First-principles data

r2SCAN gives Pd5PtC2 (C2) an atomic volume of 13.2 Å³ per atom.